intermetallic Sc2MoAl3 (space group R-3m, rhombohedral) by DFT-r2SCAN => unscreened Drude ħω_p 3.65 eV, minimum unscreened plasma energy over polarizations 3.04 eV, first (lowest) plasmon energy 16.09 eV, fraction of incident sunlight absorbed by an opaque specimen 45 %, luminous transmittance of a 10 nm thick film 25 %, hyperbolic window width 0.00 eV
intermetallic ZrAgInGa (space group Pmmm, orthorhombic) by DFT-r2SCAN => unscreened Drude ħω_p 4.82 eV, minimum unscreened plasma energy over polarizations 3.98 eV, first (lowest) plasmon energy 13.33 eV, fraction of incident sunlight absorbed by an opaque specimen 45 %, luminous transmittance of a 10 nm thick film 19 %, hyperbolic window width 0.00 eV